Calculated properties

Within DFT-LDA, In in I-43d, No. 220 is found to have a density of states within about 0.2 eV of the Fermi level of 0.525 states/eV per atom.
Bi on the Te site (Bi_Te) (site 2 of 4) in TiPtSe2Te2 in P3m1, No. 156 (dopant: Bi, 25%) was studied in SCAN, where its density of states within about 0.4 eV of the Fermi level equals 0.405 states/eV per atom.
The (101) surface of FeCu4Al5 in P4/mmm (5.7 Å film) was studied in DFT-LDA (remark: doubtful: it includes the strain energy of another functional's geometry), where its surface energy equals 1.99 J/m2.
SnSiO4 in P21, No. 4 was studied in HSE06@PBE, where its calculated widest gap near the Fermi level equals 4.253 eV and its calculated gap between filled and empty levels equals 4.253 eV.
Within PBE+D3(BJ), BiSb3Se3Te3 in Cm, No. 8 is found to have a lattice constant a of 19.61 Å, a lattice constant b of 4.178 Å, a lattice constant c of 7.234 Å, a density of 6.745 g/cm³, a mean distance to the nearest neighbour of 2.929 Å and a β of the conventional cell of 97.31 °.
Si3CO8 in C2, No. 5 was studied in r2SCAN meta-GGA, where its volume equals 11.5 Å³/atom.
The (111) surface of Te in Pm-3m (3.6 Å film) was studied in r2SCAN meta-GGA, where its density of states within about 0.2 eV of the Fermi level equals 0.740 states/eV per atom.
A sheet of MoWS4 in C2/m, No. 12 (3-layer-thick film) was studied in PBE+D3(BJ), where its mean distance to the nearest neighbour equals 2.403 Å, its height between the outermost atoms equals 15.28 Å and its mean spacing of the layers equals 6.068 Å.
Within PET-MAD-S 1.6 (machine-learned potential), Y3GaAlN5 in Cm is found to have a formation energy of -1.38 eV/atom.
Na4PdPtAs4 in C2/m, No. 12 was studied in DFT (PBE), where its density equals 4.947 g/cm³, its mean distance to the nearest neighbour equals 2.735 Å, its lattice constant a equals 13.61 Å, its lattice constant b equals 5.979 Å, its lattice constant c equals 5.721 Å and its β of the conventional cell equals 90.82 °.
Within DFT (PBE), a Na2LiSbO4(11-20) slab in P-6m2, No. 187 (film thickness 9.0 Å) is found to have a work function of 4.56 eV.
Within DFT (PBE), AlIn2Ga3P6 in Cm, No. 8 is found to have a hole mass (harmonic mean over directions) of 0.227 m_e.
Within DFT (PBE), a neutral Al vacancy in Nb6AlSiC4 in P-6m2 (48-atom cell) is found to have a mean outward shift of the defect site's first shell of neighbours of -0.009 Å and a largest shift of a host atom of 0.072 Å.
A neutral vacancy on the Al sublattice (V_Al) (site 3 of 4) in BAlSbAs in P1, No. 1 (48-atom host supercell, chemical potentials taken from the elemental phases) was studied in PET-OMAD-S (machine-learned potential), where its formation energy equals 1.76 eV.
Within PBEsol+U, a neutral vacancy on the O sublattice (V_O) (next to 3 Mn) in Zn2Mn3O8 in P63mc, No. 186 (26 atoms/cell) is found to have a net spin moment of the cell of 20 μB and a largest spin moment on one atom of 3.547 μB.
Within PBE+D3(BJ), a sheet of BiSbTe3 in C2/m, No. 12 (2-layer-thick film) is found to have an electron effective mass of 0.09 m_e.